{"compound": "Ag2Li2S4Ti", "space_group": "C2", "method": "PET-OMat-S (machine-learned potential)", "ΔE relative to the I-42m configuration [meV/atom]": -20.18}